DFT (r2SCAN) run on SnGe2Si5 [P3m1] finished: near-Fermi-level density of states (DOS, window half-width ≈ 0.2 eV) = 0.103 states/eV per atom
hybrid DFT (HSE06) run on TiMnTe4 [P-3m1, trigonal], at 1 GPa finished: near-Fermi-level density of states (DOS, window half-width ≈ 0.2 eV) = 0.402 states/eV per atom, degree of spin polarisation around EF = 71.25 %, maximum local spin moment = 3.951 Bohr magnetons
DFT (LDA) run on MoMgZn2 [P4/mmm, tetragonal] finished: near-Fermi-level density of states (DOS, window half-width ≈ 0.2 eV) = 0.486 states/eV per atom, average vF = 5.659 10⁵ m/s
rVV10 run on SrMgCuGa [R3m, rhombohedral] finished: near-Fermi-level density of states (DOS, window half-width ≈ 0.2 eV) = 0.667 states/eV per atom
hybrid DFT (HSE06) run on Pd2GaAl2 [P-3m1, trigonal] finished: near-Fermi-level density of states (DOS, window half-width ≈ 0.2 eV) = 0.210 states/eV per atom
BEEF-vdW run on CaAl2Ga4 [I4/mmm], on the lattice of CaMg2Ga4 finished: near-Fermi-level density of states (DOS, window half-width ≈ 0.2 eV) = 0.478 states/eV per atom
WC run on RhNiCu2 [Fm-3m], on the lattice of RhNiZn2 finished: near-Fermi-level density of states (DOS, window half-width ≈ 0.2 eV) = 1.462 states/eV per atom, average vF = 1.706 10⁵ m/s, degree of spin polarisation around EF = -65.93 %, maximum local spin moment = 0.610 Bohr magnetons
TM run on Ge3C [R-3m], +2.4% biaxial strain in the (0001) plane, other dimensions held finished: near-Fermi-level density of states (DOS, window half-width ≈ 0.2 eV) = 0.071 states/eV per atom
WC run on LuTaN2 [P63/mmc, hexagonal] finished: near-Fermi-level density of states (DOS, window half-width ≈ 0.2 eV) = 0.019 states/eV per atom
r2SCAN+SOC run on ordered In0.25Ga0.75P0.5Sb0.5 [P3m1, trigonal], +1.5% biaxial strain in the (0001) plane finished: near-Fermi-level density of states (DOS, window half-width ≈ 0.2 eV) = 0.026 states/eV per atom, E_strained − E_unstrained = 5.042 meV per atom, half-trace of the in-plane stress tensor (compression negative) = 2.028 GPa
GAM run on Pd3PtGe4 [Pm] finished: near-Fermi-level density of states (DOS, window half-width ≈ 0.2 eV) = 0.264 states/eV per atom
DFT (PBEsol) run on HfCu2 [P6/mmm, hexagonal], +2.25% biaxial strain in the (0001) plane, other dimensions held finished: near-Fermi-level density of states (DOS, window half-width ≈ 0.2 eV) = 0.529 states/eV per atom, average vF = 4.350 10⁵ m/s, half-trace of the in-plane stress tensor (compression negative) = 7.364 GPa